Within r²SCAN, Zn<sub>2</sub>STe (P3m1) is found to have a lattice constant a of 4.072 Å and a lattice constant c of 26.69 Å.

Within HSE12s, NiPt<sub>5</sub>GeSi<sub>2</sub> (Cm) is found to have a density of states within about 0.4 eV of the Fermi level of 0.172 states/eV per atom.

A neutral vacant C site (site 3 of 4) in ZrHf<sub>5</sub>C<sub>4</sub>N<sub>2</sub> (P3m1) (48 atoms per supercell) was studied in rVV10, where its density of states within about 0.4 eV of the Fermi level equals 0.215 states/eV per atom.

Within BLYP, the (0001) surface of Au2CuZn4 (R-3m) (13.6 Å film) (remark: doubtful: it includes the strain energy of another functional's geometry) is found to have a surface energy of 0.49 J/m².

The (100) surface of LaAuGaAl2 (Imm2) (4.3 Å film) was studied in HSE06, where its calculated band gap equals 0.00 eV.

Within r2SCAN+D3(BJ), SnIrS<sub>4</sub> (C2/m) is found to have a mean spacing of the layers of 5.395 Å.

δ3-MoN was studied in r2SCAN+SOC, where its density of states within about 0.4 eV of the Fermi level equals 0.362 states/eV per atom.

Within r²SCAN, Cu<sub>3</sub>AgRhNi (I4/mmm) is found to have a volume of 12.8 Å³ per atom.